Sc2HfRu3 (P4/mmm) by r²SCAN+SOC -> density of states within about 0.4 eV of the Fermi energy 0.662 states/eV per atom
A15 SnV₃, molybdenum on the vanadium site (Mo_V), 8.33% Mo by GGA-PBEsol -> density of states within about 0.4 eV of the Fermi energy 1.263 states/eV per atom
AlCu₆Mg (P6̄m2), neutral copper vacancy (V_Cu) (site 2 of 2), 24-atom cell by HSE -> density of states within about 0.4 eV of the Fermi energy 0.206 states/eV per atom
Au₂TiZn₂ (Cmcm), neutral titanium on the gold site (Ti_Au) (next to 2 Au, 2 Ti and 8 Zn), 30-atom cell by DFT-LDA -> density of states within about 0.4 eV of the Fermi energy 0.609 states/eV per atom
TiNi2ZnAl4 (I4/mmm), Zr substituting for Ti, 1 in 4 by GGA-PBEsol (remark: doubtful: it relaxed to a cell whose proportions differ from the given one's by over 8%) -> density of states within about 0.4 eV of the Fermi energy 0.420 states/eV per atom
CoK₂O₄Sn (I4̄), neutral tin vacancy (V_Sn), 32-atom cell by GGA-PBEsol (remark: doubtful: two programs disagree under PBEsol) -> density of states within about 0.4 eV of the Fermi energy 0.314 states/eV per atom, spin polarisation in the vicinity of the Fermi level -76.16 %
Ba₃FeO₉Sn₂ (P3̄m1) by r²SCAN -> density of states within about 0.4 eV of the Fermi energy 0.103 states/eV per atom, spin polarisation in the vicinity of the Fermi level 90.41 %, maximum spin magnetic moment on a single atom 3.461 μ_B
Al₅W (P6₃22), arsenic on the aluminum site (As_Al) (site 3 of 3), 2.5% As by r²SCAN -> density of states within about 0.4 eV of the Fermi energy 0.206 states/eV per atom
Hf6NbC7 (R-3m), neutral C vacancy (site 4 of 4), 42-atom cell by GGA-PBEsol -> density of states within about 0.4 eV of the Fermi energy 0.212 states/eV per atom
Ag₄Cu₅ (P3m1) by rev-vdW-DF2 -> density of states within about 0.4 eV of the Fermi energy 0.292 states/eV per atom
TaPd9Ga2 (P4/mmm) by vdW-DF2 -> density of states within about 0.4 eV of the Fermi energy 0.450 states/eV per atom
MgPd₁₂Zr₃ (P4/mmm), neutral palladium vacancy (V_Pd) (site 2 of 5), 32-atom cell by r²SCAN-L -> density of states within about 0.4 eV of the Fermi energy 0.353 states/eV per atom
Ta2Co (I4/mcm), Pb substituting for Ta, 25% Pb by r²SCAN -> density of states within about 0.4 eV of the Fermi energy 0.766 states/eV per atom
BaCd₄Sr (F4̄3m) by r²SCAN -> density of states within about 0.4 eV of the Fermi energy 0.665 states/eV per atom
AgBa₂In₄Zn₃ (C222), aluminum on the indium site (Al_In) (site 2 of 3), 1 in 12 by HSE -> density of states within about 0.4 eV of the Fermi energy 0.464 states/eV per atom
Ag₅AuIn₂ (Pbam) by HSE -> density of states within about 0.4 eV of the Fermi energy 0.246 states/eV per atom
La2PdSi3 (P6/mmm) by GGA-PBEsol -> density of states within about 0.4 eV of the Fermi energy 0.434 states/eV per atom
Al₈Rh₂Ti (Immm) by HSE -> density of states within about 0.4 eV of the Fermi energy 0.263 states/eV per atom
CdBiSb (P1) by r²SCAN -> density of states within about 0.4 eV of the Fermi energy 0.369 states/eV per atom
boron carbide (B₁₃C₂) by HSE -> density of states within about 0.4 eV of the Fermi energy 0.175 states/eV per atom
AgAl₇Ca₂ (P4mm) by r²SCAN+SOC -> density of states within about 0.4 eV of the Fermi energy 0.232 states/eV per atom
Ge₃Mg₄SnSr₂ (P4̄m2), neutral magnesium vacancy (V_Mg) (site 2 of 3), 30-atom cell by HSE -> density of states within about 0.4 eV of the Fermi energy 0.300 states/eV per atom
NiRuSc₂ (P4/mmm) by DFT-LDA -> density of states within about 0.4 eV of the Fermi energy 0.453 states/eV per atom
BiO₆Sr₃ (R3̄), antimony on the bismuth site (Sb_Bi) (site 2 of 2), 1 in 4 by SG4 -> density of states within about 0.4 eV of the Fermi energy 0.875 states/eV per atom